Simulation summary

crystal; space group; system; theory; result
AlGaInO₆Sc; Cm; -; LDA; volume 12 Å³/atom
GaIn₄P₅; R3m; (112̄0)-oriented surface, 6.1 Å thin film; HSE06+D3(BJ)-ATM; electron affinity 4.4 eV
AlGa₂InP₄; Cm; (010)-oriented surface, 9.8 Å thin film; LDA; ionization energy 5.6 eV
Cd₂Hg₃Mg₅S₈SeTe; Pm; -; PBEsol; volume 25 Å³/atom
Fe₆NiPt; Fm3̄m; Fe(Pt)×, supercell size: 32 atoms; PBE; "density of states within about 0.4 eV of the Fermi level 1.152 states/eV per atom; spin polarisation near the Fermi level -54.84 %; net spin moment of the cell 69.51 μB; largest spin moment on one atom 2.649 μB"
PbSn4Se5; I4/mmm; -; PBEsol; theoretical gap between filled and empty levels 0.036 eV
Co₆NbTi; P4/mmm; -; SevenNet-0 (machine-learned potential); volume 12 Å³/atom
IrPd₃; P2₁/m; (010)-oriented surface, 3.9 Å thin film; PBEsol; surface energy 2.2 J/m2